Simulation summary

crystal, space group, case, method, remark, result, experiment
WGeSi, "I4mm, tetragonal", -, LDA, -, mean density of states in a window of roughly ±0.2 eV centred on EF 0.178 states/eV per atom; average vF 4.757 10⁵ m/s, -
hcp lanthanum, -, "(0001) facet, 12.1 Å film", PBE, "doubtful: the average over energy may be far from the value at the Fermi level itself, and can even change the other way", mean density of states in a window of roughly ±0.2 eV centred on EF 2.050 states/eV per atom, -
rock-salt zirconium carbide, "Fm-3m, cubic", -, PBEsol, -, mean density of states in a window of roughly ±0.2 eV centred on EF 0.153 states/eV per atom; average vF 5.575 10⁵ m/s, -
Fe, Fm-3m, "(001) surface, 10.3 Å film", PBEsol, doubtful, mean density of states in a window of roughly ±0.2 eV centred on EF 1.931 states/eV per atom, -
indium, "P6_3/mmc, hexagonal", "(0001) facet, 19.4 Å film", revPBE, -, mean density of states in a window of roughly ±0.2 eV centred on EF 0.527 states/eV per atom, -
titanium monoselenide, -, "(001)-oriented film, about 9 Å thick, with B for the outermost Se", r2SCAN, -, mean density of states in a window of roughly ±0.2 eV centred on EF 0.514 states/eV per atom; spin polarization near the Fermi level 31.20 %; largest local spin magnetic moment μ_spin 0.787 μ_B, -
HfVSe4, P2/m, "sheet, 1 layer", LDA, -, mean density of states in a window of roughly ±0.2 eV centred on EF 0.509 states/eV per atom; spin polarization near the Fermi level 76.79 %; largest local spin magnetic moment μ_spin 1.171 μ_B, -
TiSSe, "P3m1, trigonal", "2D sheet, 1 layer", LDA, -, mean density of states in a window of roughly ±0.2 eV centred on EF 0.268 states/eV per atom, -
ordered Hg0.5Cd0.5, "R-3m, rhombohedral", -, PBE, -, mean density of states in a window of roughly ±0.2 eV centred on EF 0.355 states/eV per atom; average vF 12.35 10⁵ m/s, -
Zr5CN4, "C2/m, monoclinic", "(100) facet, 4.7 Å film", WC, -, mean density of states in a window of roughly ±0.2 eV centred on EF 0.496 states/eV per atom, -
Li-Ag-Sn compound Li2AgSn2, "I4_1/amd, tetragonal", "(001) facet, 9.9 Å film", PBEsol, -, mean density of states in a window of roughly ±0.2 eV centred on EF 0.534 states/eV per atom, -
Mn-Co-Pd-Ni compound MnCoPdNi, "Pmm2, orthorhombic", "(110) facet, 6.5 Å film", AM05, -, mean density of states in a window of roughly ±0.2 eV centred on EF 0.968 states/eV per atom; spin polarization near the Fermi level -59.08 %; largest local spin magnetic moment μ_spin 3.764 μ_B, -
HfZrCN, "R3m, rhombohedral", "(11-20) facet, 9.7 Å film", PBEsol, -, mean density of states in a window of roughly ±0.2 eV centred on EF 0.379 states/eV per atom, -
titanium niobium nitride TiNbN2, "I4_1/amd, tetragonal", "(001) facet, 6.5 Å film", PBE, -, mean density of states in a window of roughly ±0.2 eV centred on EF 0.565 states/eV per atom, -
cubic nickel oxide, -, -, vdW-DF-cx, not the ground state, mean density of states in a window of roughly ±0.2 eV centred on EF 0.823 states/eV per atom; average vF 3.196 10⁵ m/s; spin polarization near the Fermi level -13.91 %; largest local spin magnetic moment μ_spin 1.222 μ_B, "ordered moment = 2 μB (for Ni, bulk)"
strontium scandium hafnium germanide SrSc2HfGe2, "I4mm, tetragonal", "(100) facet, 8.5 Å film", LDA, -, mean density of states in a window of roughly ±0.2 eV centred on EF 1.136 states/eV per atom, -
Mn2SiGe, P21, "(100) surface, 9.3 Å film", PBE, -, mean density of states in a window of roughly ±0.2 eV centred on EF 0.646 states/eV per atom; spin polarization near the Fermi level -10.04 %; largest local spin magnetic moment μ_spin 2.923 μ_B, -
Ca6AuMg, C2/m, -, PBEsol, -, mean density of states in a window of roughly ±0.2 eV centred on EF 1.147 states/eV per atom, -
Cd-Al compound CdAl4, "R-3m, rhombohedral", -, PBEsol, -, mean density of states in a window of roughly ±0.2 eV centred on EF 0.429 states/eV per atom, -
L10 CoPt, -, "(101) facet, 13.1 Å film", PBEsol, -, mean density of states in a window of roughly ±0.2 eV centred on EF 1.208 states/eV per atom; spin polarization near the Fermi level -69.23 %; largest local spin magnetic moment μ_spin 2.057 μ_B, -
Co-Cu-Al compound CoCuAl, "I4mm, tetragonal", "(110) facet, 6.0 Å film", WC, -, mean density of states in a window of roughly ±0.2 eV centred on EF 1.040 states/eV per atom; spin polarization near the Fermi level -54.20 %; largest local spin magnetic moment μ_spin 0.963 μ_B, -
hafnium tantalum carbide Hf2Ta3C5, "Immm, orthorhombic", -, PBEsol, -, mean density of states in a window of roughly ±0.2 eV centred on EF 0.298 states/eV per atom; polycrystalline shear modulus in the Voigt-Reuss-Hill approximation 223.6 GPa; Hill-averaged Young's modulus 539.4 GPa, -
VTaC2, R-3m, "(11-20) surface, 4.6 Å film", PBEsol, -, mean density of states in a window of roughly ±0.2 eV centred on EF 0.637 states/eV per atom, -
TlIn, Imma, "(110) surface, 5.6 Å film", PBE, doubtful, mean density of states in a window of roughly ±0.2 eV centred on EF 0.650 states/eV per atom, -
rock-salt hafnium nitride, "Fm-3m, cubic", "(001) facet, 6.8 Å film", PBE+rVV10L, -, mean density of states in a window of roughly ±0.2 eV centred on EF 0.345 states/eV per atom, -
Li-Bi compound LiBi, "P4/mmm, tetragonal", "(110) facet, 4.7 Å film", PBEsol, -, mean density of states in a window of roughly ±0.2 eV centred on EF 0.415 states/eV per atom, -
W-Mo compound W2Mo, "Fmmm, orthorhombic", -, LDA, -, mean density of states in a window of roughly ±0.2 eV centred on EF 0.522 states/eV per atom; average vF 7.493 10⁵ m/s, -
NiSePS2, "C2, monoclinic", -, PBE+D3(BJ), -, mean density of states in a window of roughly ±0.2 eV centred on EF 0.459 states/eV per atom; spin polarization near the Fermi level -0.24 %; largest local spin magnetic moment μ_spin 1.092 μ_B, -
Ni-Cu compound NiCu5, "C2/m, monoclinic", -, PBE, -, mean density of states in a window of roughly ±0.2 eV centred on EF 0.421 states/eV per atom, -
hexagonal close-packed lead, -, "(0001) facet, 11.7 Å film", WC, -, mean density of states in a window of roughly ±0.2 eV centred on EF 0.585 states/eV per atom, -
ruthenium silicide Ru2Si, "Pnma, orthorhombic", "(001) facet, 11.1 Å film", optB86b-vdW, -, mean density of states in a window of roughly ±0.2 eV centred on EF 0.846 states/eV per atom, -
AgAuIn2O4, P-6m2, "(11-20) surface, 8.2 Å film", PBEsol, -, mean density of states in a window of roughly ±0.2 eV centred on EF 0.091 states/eV per atom, -